Computed values

RPBE//r²SCAN+rVV10 run on non-crystalline ZrF₄, reaction Zr(py)* + pyridine(g) → Zr(py)2* (py = pyridine) at a top Zr atom (originally bonded to 6 F), 1.39 nm^2 surface supercell (remark: not checked against measurements; one site of one small amorphous model) finished: energy change on ligand uptake = -0.41 eV
HSE06-D3(BJ)//r²SCAN+rVV10 run on LaCl3(10-10), reaction La* + Cl* + HCOOH(g) → La(HCOO)* + HCl(g) at a top La atom (originally bonded to 8 Cl), 1.96 nm² cell (remark: not checked against measurements) finished: energy change on ligand uptake = -0.28 eV
ωB97M-V//r²SCAN+rVV10 run on bare (100) facet of MgO, reaction MgCl2* + DME(g) → MgCl2(DME)* (DME = 1,2-dimethoxyethane) at a top Mg atom (originally bonded to 5 O), 1.41 nm^2 surface supercell (remark: not checked against measurements; a state may be metastable) finished: energy change on ligand uptake = -1.38 eV
ωB97M-V//r²SCAN+rVV10 run on fivefold-coordinated site on the α-AlF₃ (011̄2) surface, reaction Al(acnac)* + F* + Hacnac(g) → Al(acnac)2* + HF(g) (acnac = 4-iminopent-2-en-2-olate) at a top Al atom (originally bonded to 5 F), 1.92 nm^2 surface supercell (remark: not checked against measurements; a state may be metastable) finished: energy change on ligand uptake = 0.28 eV
r²SCAN+rVV10 run on bare NiO(100), reaction NiCl2(py)* + pyridine(g) → NiCl2(py)2* (py = pyridine) at a top Ni atom (originally bonded to 5 O), 1.38 nm² cell (remark: not checked against measurements) finished: energy change on ligand uptake = -0.71 eV
RPBE//r²SCAN+rVV10 run on (011̄2) surface of GaF₃ with one extra GaF₃ unit, reaction Ga* + F* + HI(g) → GaI* + HF(g) at the added Ga atom (originally bonded to 6 F), 2.01 nm^2 surface supercell (remark: not checked against measurements) finished: energy change on ligand uptake = -0.53 eV
rev-vdW-DF2//r²SCAN+rVV10 run on fluorinated rutile SnO₂(110) surface with F coverage of 9.3 nm⁻², reaction Sn(CF3COO)3* + F* + CF3COOH(g) → Sn(CF3COO)4* + HF(g) at a top Sn atom (originally bonded to 5 O and 1 F), 1.29 nm^2 surface supercell (remark: not checked against measurements; a state may be metastable; sensitive to the slab's thickness) finished: energy change on ligand uptake = 1.32 eV
HSE06-D3(BJ)//r²SCAN+rVV10 run on m-HfO₂(1̄11) fluorinated to 18.3 F per nm², reaction Hf(OH)2* + F* + H2O(g) → Hf(OH)3* + HF(g) at a top Hf atom (originally bonded to 6 F; already out on the surface, 6.3 Å from its lattice site), for a reconstructed variant of the surface, lateral cell area 1.31 nm² (remark: not checked against measurements; includes a rearrangement of the surface; the surface has many rebuilt forms, and lower ones may exist; the surface is metastable, as it has a lower form) finished: energy change on ligand uptake = -0.08 eV